Compound; Symmetry; Case; Theory; Remark; Result
silicon; Fd-3m, No. 227; periodically ordered alloy containing 1 Ge_Si per 16 Si lattice sites, neutral Si15Ge cell of symmetry F-43m, in shear on (111) along [11-2], other stresses relaxed; HSE06 on r2SCAN geometries; on a coarse k-mesh that may miss the band edges; band gap at the r2SCAN peak stress (highest occupied to lowest unoccupied level, zero if the solute adds carriers) 0.00 eV
gas-phase fragmentation of the CHI⁻ anion to I⁻ and neutral CH; -; -; ωB97M-V//ωB97X-D3(BJ); not checked against measurements; fragmentation energy at 0 K 1.38 eV
Al incorporated in place of Hf in a stack of (010)-oriented monoclinic HfO2 between (110)-oriented molybdenum electrodes with 5.6 additional O per nm²; -; 5.4 Å from the electrode's outer plane at interface 1, in the monoclinic HfO2, at a site bonded to 7 O, 9.4×10¹³ per cm²; HSE06 hybrid DFT; "one site in one model; a hybrid's energy for a metal is a doubtful reference; not checked against measurements"; defect formation energy, Fermi level at that of the electrode, fcc Al and hcp Hf references 2.63 eV
clean NiAl(110) surface; -; etch step HBr(g) → Br (on 1 Al and 2 Ni) + H (on 1 Al and 1 Ni) (HBr breaking its H-Br bond), 0.92 nm² cell; rev-vdW-DF2//r2SCAN+rVV10; not checked against measurements; "activation barrier relative to the adsorbed state 0.04 eV; apparent activation barrier relative to the separated reactants -0.24 eV; reverse activation barrier, E_a,rev 1.12 eV"